Calculated properties

Within DFT-LDA, CaBi2SO3 (Cm) (remark: doubtful: the cell and its end members may not have kept one structure) is found to have an energy relative to the composition-weighted average of CaBi2O4 and CaBi2S4 in their C2/m forms of 56.59 meV per atom.